{"compound": "Ca2GdRuO6", "space_group": "P21/c, #14", "method": "r²SCAN", "maximum atomic magnetic moment μ_max [Bohr magnetons]": 6.81, "magnetisation μ0M [T]": 0.00, "min(E_non-FM) − EFM [meV per magnetic atom]": -28}